First-principles data

We ran RPBE on r²SCAN geometries on vacancy-mediated Cr diffusion in dititanium nitride (P4<sub>2</sub>/mnm) (Ti-site substitutional–vacancy pair, vacancy also on the Ti site) (remark: not checked against measurements) and found that its E<sub>b</sub>(solute–vacancy), with E<sub>b</sub> > 0 for attraction is 0.24 eV. When vacancy-mediated Fe diffusion in Al<sub>3</sub>Ni<sub>2</sub> (P-3m1) (Al-site substitutional–vacancy pair, vacancy also on the Al site) is calculated with r2SCAN meta-GGA (remark: not checked against measurements), the E<sub>b</sub>(solute–vacancy), with E<sub>b</sub> > 0 for attraction is 0.00 eV. We ran PBEsol on r²SCAN geometries on vacancy-mediated Zr diffusion in hafnium(III) nitride (Fm-3m) (Hf-site substitutional–vacancy pair, vacancy also on the Hf site) (remark: not checked against measurements) and found that its E<sub>b</sub>(solute–vacancy), with E<sub>b</sub> > 0 for attraction is -0.01 eV. When vacancy-mediated Rh diffusion in niobium disilicide (P6<sub>2</sub>22) (Si-site substitutional–vacancy pair, vacancy also on the Si site) is calculated with RPBE on r²SCAN geometries (remark: not checked against measurements), the E<sub>b</sub>(solute–vacancy), with E<sub>b</sub> > 0 for attraction is 0.60 eV.